Ta on Si's site at the 90° Shockley partial in Si [Fd-3m] (Burgers vector 1/6⟨112⟩, line along ⟨110⟩, glide plane (111), core structure: glide set, with the single-period reconstruction, one defect per 15.4 Å of line) was studied in r2SCAN (remark: this method missed its lab check; the clean core has a lower form, which was corrected for), where its binding energy to the dislocation in charge state 0 (positive = attractive) equals 1.72 eV, its binding energy to the dislocation in charge state +1 (positive = attractive) equals 1.67 eV and its binding energy to the dislocation in charge state -1 (positive = attractive) equals 1.82 eV.
Within HSE06 on r2SCAN geometries, H interstitial at the Sb-core 30° Shockley partial dislocation in AlSb (aluminium antimonide) [F-43m] (Burgers vector 1/6⟨112⟩, line along ⟨110⟩, glide plane (111), core structure: glide set, with its core atoms paired along the line, one defect per 17.5 Å of line) (remark: the same calculation in r2SCAN missed its lab check in Si; the core shifts or is rebuilt, so it depends on the defects' spacing; includes the potential of a charged line, which depends on the cell) is found to have a binding energy to the dislocation in charge state -1 (positive = attractive) of 0.89 eV and a binding energy to the dislocation in charge state +1 (positive = attractive) of 0.05 eV.
Within dielectric-dependent r2SCAN hybrid on r2SCAN geometries, Ni_i at the 90° C-core Shockley partial in the basal plane of SiC (carborundum) [P6₃mc] (4H polytype, Burgers vector 1/3⟨1-100⟩, line along ⟨11-20⟩, glide plane (0001), core structure: glide set, with the single-period reconstruction, one defect per 12.3 Å of line) (remark: the same calculation in r2SCAN missed its lab check in Si; the clean core has a lower form, which was corrected for) is found to have a binding energy to the dislocation in charge state 0 (positive = attractive) of 2.22 eV.
Within HSE06 on r2SCAN geometries, interstitial Cu at the full screw dislocation core in CdTe (cadmium(II) telluride) [F-43m] (Burgers vector 1/2⟨110⟩, line along ⟨110⟩, core structure: shuffle set, in the middle of a six-membered ring, one defect per 18.5 Å of line) (remark: the same calculation in r2SCAN missed its lab check in Si; the core shifts or is rebuilt, so it depends on the defects' spacing) is found to have a binding energy to the dislocation (positive = attractive) at a Fermi level 0.12 eV above the VBM of 0.73 eV and a binding energy to the dislocation (positive = attractive) at a Fermi level 1.41 eV above the VBM of 0.73 eV.